DFT results

(101̄4) Fe₉Sc₂Th surface in No. 166
functional: r2SCAN
E_surf: 2.08 J m⁻²

ZrGe2O6 in P-31m, (10-11) surface
functional: r2SCAN+rVV10
E_surf: 1.48 J m⁻²

(221) Fe₅Ir₃ surface in No. 65
functional: r2SCAN
E_surf: 2.46 J m⁻²

(101̄2) Mg₂O₈Ti₃ surface in No. 186
functional: r2SCAN
E_surf: 1.21 J m⁻²